Computed values

- C28H20Br2HgN8O2 in P-1, no. 2, self-trapped hole (STH): r²SCAN+rVV10 (remark: no self-trapped carrier was found) trapping energy 0.00 eV
- Sr3Ru(CN)3(11-20) surface in P63/m, no. 176, outermost layer N, subsurface Sr (out of SrC), N, C (out of SrC), Sr and C: r2SCAN meta-GGA surface energy 0.65 J/m²
- TaRh2 in Pnma, no. 62, neutral Ta vacancy (V_Ta), in the tantalum-rich limit: r2SCAN meta-GGA formation energy 3.27 eV
- Ba2LaAg5S6 in C2/m: r2SCAN meta-GGA calculated band gap 1.70 eV
- Ba2Mg3Si4(001) surface in C2/m, no. 12, outermost layer Si, subsurface Ba: r2SCAN meta-GGA surface energy 0.62 J/m²
- monoclinic ZrO2 in P21/c, Cl on O's site next to La on Zr's site: HSE06 hybrid DFT net spin moment (charge +4) 0 μB, net spin moment (charge +2) 0 μB, net spin moment (charge 0) 0 μB, net spin moment (charge -1) 1 μB
- ordered ReSe1.5S0.5 in P-1, no. 2: r²SCAN+rVV10 volume 20.4 Å³ per atom
- Cd4OS3(100) surface in Pmn21, no. 31, outermost layer Cd2OS, subsurface Cd and, on the other side, outermost layer Cd, subsurface 2 S: r2SCAN meta-GGA mean surface energy 0.49 J/m², mean tensile surface stress averaged over directions 0.0 N/m
- ZnIn2Se2S2 in P1, no. 1, Se vacancy (V_Se), site at 0.92 0.86 0.27, multiplicity 1, Wyckoff letter a: r²SCAN+rVV10 with HSE06 band edges zero phonon line (electron capture at charge +2) 1.27 eV, relaxation energy (electron capture at charge +2) 1.24 eV, mean phonon energy (electron capture at charge +2) 12 meV, lower bound on the Huang Rhys factor (electron capture at charge +2) 104.9, classical barrier to nonradiative capture (electron capture at charge +2) 0.00 eV
- barium sulphate in Pnma, no. 62, N atom occupying an O lattice site (N_O), crystallographic site 4c, frac. coords. [0.41, 0.25, 0.89]: r²SCAN with HSE06 band edges transition level above valence band (0/-1) 2.97 eV, transition level below conduction band (0/-1) 5.15 eV
- MgHgCd2Se4 in I-42m, no. 121, Li atom occupying a Hg lattice site (Li_Hg), optimal growth conditions for forming the defect: r²SCAN+rVV10 with HSE06 band edges formation energy with Fermi level in mid gap 0.39 eV
- Ag2MgSnS4 in P-42m, no. 111, vanadium atom occupying a Sn lattice site: r²SCAN with HSE06 band edges transition level above valence band (+1/0) 0.65 eV, transition level below conduction band (+1/0) 0.95 eV, transition level above valence band (0/-1) 1.40 eV, transition level below conduction band (0/-1) 0.20 eV
- ullmannite-type IrSbSe, As atom occupying a Se lattice site (As_Se): r²SCAN with HSE06 band edges transition level above valence band (0/-1) 0.01 eV, transition level below conduction band (0/-1) 1.89 eV
- hafnium dioxide in Pca21, no. 29, interstitial Au (Au_i) diffusion, polar orthorhombic, 3+ charge state: HSE06 hybrid DFT migration barrier (along [0 0 1]) 2.27 eV
- Bi2.571Sb1.429GeTe7 in P-3m1, no. 164, disordered solid solution: r²SCAN+rVV10 formation energy -0.19 eV per atom
- Zn5Te4S in Imm2, S vacancy, in the growth that favours it most: r²SCAN+rVV10 with HSE06 band edges formation energy with Fermi level at valence band top (charge +2) 0.50 eV, formation energy with Fermi level at valence band top (charge +1) 1.52 eV, formation energy with Fermi level at valence band top (charge 0) 1.64 eV